DFT results

intermetallic CaPd2Al10 (#63) / r2SCAN / interband imaginary permittivity ε″ at 3 eV: 16 / interband imaginary permittivity ε″ at 5 eV: 5.1
intermetallic NbV2Sn (#123) / r2SCAN / average imaginary part of the interband relative permittivity (800–2500 nm): 31